{"formula": "gaseous GaCl2(dmae)⁺", "case": "doublet, cation of: dichloro(2-dimethylaminoethoxo)gallium", "xc": "ωB97X-D3(BJ)", "highest Cl Hirshfeld spin population": 0.02, "Hirshfeld spin population on the 2-dimethylaminoethoxo ligand": 0.96}
{"formula": "reaction Ti(NH2)CpCl2* → TiCpCl2* + NH2* on N/Ti-terminated TiN(100)", "xc": "RPBE//rev-vdW-DF2", "activation barrier relative to the adsorbed reactant [eV]": 0.77}